First-principles data

## Pb6STe5 (space group C2/m)
hybrid DFT (HSE06) results
remark: doubtful
electron effective mass: 0.14 m₀

## monoclinic PbBa2GeO6 (space group P21)
GW (G0W0@r2SCAN) results
calculated smallest direct gap: 3.539 eV

## orthorhombic AgFr4Br3 (space group Cmmm)
DFT (r2SCAN) results
calculated smallest direct gap: 2.447 eV

## tetragonal SnBa2 (space group I4/mmm)
hybrid DFT (HSE06) results
remark: doubtful: it relaxed to a cell whose proportions differ from the given one's by over 8%
electronic DOS in a window of about ±0.2 eV centered on the Fermi energy: 0.754 states/eV per atom
average electron speed at the Fermi level: 5.165 10⁵ m/s